Computed values

interstitial H near the interface of amorphous HfO2 on amorphous In3GaZn2O8 (3.6 Å into the amorphous In3GaZn2O8 from interface 2, bonded to 1 O at charge +1, bonded to 1 Ga + 1 In at charge -1, Fermi level at the VBM of amorphous In3GaZn2O8, against H2 molecules) was studied in r²SCAN (remark: one site in one model; its depth differs with its charge; not checked against measurements), where its defect formation energy E<sub>f</sub> for q = -1 equals 2.94 eV. Within r2SCAN with HSE06 band edges, Si-site Ru in Si<sub>2</sub>ON<sub>2</sub> [Cmc2<sub>1</sub>] (remark: less sure for a partly filled d or f shell; a charge may not be stable; the carriers may be the host's own; the host's gap may be too narrow) is found to have a charge-state transition level (+2/+1) referenced to the VBM of 0.24 eV and a charge-state transition level (+2/+1) under the CBM of 6.38 eV.